Computed values

crystal	symmetry	method	remark	ΔH_mix relative to CdZn2O3 (R3) and CdMg2O3 (R3) [meV atom⁻¹]
triclinic CdMgZnO3	P1	DFT (LDA)	doubtful: it includes the strain energy of another functional's geometry	0.013